{"formula": "Mn3O14P2Pb3Te", "sg": "P321", "xc": "r²SCAN+U", "electron effective mass [m_e]": 0.55}
{"formula": "C17H11BrN2", "sg": "P-1", "xc": "r²SCAN+rVV10", "electron effective mass [m_e]": 2.90}
{"formula": "AlCuO8W2", "sg": "P2/c", "xc": "DFT (r2SCAN)", "electron effective mass [m_e]": 2.40}
{"formula": "O6RbRuU", "sg": "Imma", "xc": "DFT (r2SCAN)", "electron effective mass [m_e]": 3.40}
{"formula": "Ca3O9Si2Sn", "sg": "P21/c", "xc": "DFT (r2SCAN)", "electron effective mass [m_e]": 0.56}
{"formula": "F6HfSr", "sg": "Cmme", "xc": "DFT (r2SCAN)", "electron effective mass [m_e]": 9.00}
{"formula": "AsPSnZn", "sg": "I212121", "xc": "DFT (r2SCAN)", "electron effective mass [m_e]": 0.07}
{"formula": "Ba3P4Sn2", "sg": "P21/c", "xc": "r²SCAN+rVV10", "electron effective mass [m_e]": 0.42}
{"formula": "K3Sb7O9S3", "sg": "P63", "xc": "DFT (r2SCAN)", "electron effective mass [m_e]": 1.50}
{"formula": "BiBr2SbSr4", "sg": "P2/m", "xc": "r²SCAN+rVV10", "electron effective mass [m_e]": 0.30}
{"formula": "SCl2 (sulfur(II) chloride)", "sg": "P212121", "xc": "r²SCAN+rVV10", "electron effective mass [m_e]": 2.10}
{"formula": "InPS2Se2", "sg": "C2", "xc": "r²SCAN+rVV10", "electron effective mass [m_e]": 0.89}